Calculated properties

At the r2SCAN+rVV10 level, TiSnO₄ (Cmm2) shows a binding energy of the lowest exciton with the ions' screening of 0.0346 eV, a radius of the lowest exciton with the ions' screening of 7.2 Å, a share by which the ions weaken the binding of the lowest exciton, be it direct or indirect of 87 % and a phonon energy under which nine tenths of the ions' screening lies of 100 meV.
At the r2SCAN+rVV10 level, wolframite-type ScTaO4 (P2/c) shows a binding energy of the lowest exciton with the ions' screening of 0.1635 eV, a radius of the lowest exciton with the ions' screening of 3.3 Å, a share by which the ions weaken the binding of the lowest exciton, be it direct or indirect of 69 % and a phonon energy under which nine tenths of the ions' screening lies of 104 meV.